Calculated properties

Compound & Symmetry & System & Method & net spin magnetization integrated over the cell [Bohr magnetons] & Largest single-site spin moment (m$_{max}$) [Bohr magnetons] \\
\hline
SrV$_{3}$O$_{7}$ & #59 & Mn-for-vanadium substitution (Mn$_{V}$) (10-fold site), 1-in-12 replacement & r2SCAN & 14 & 2.342 \\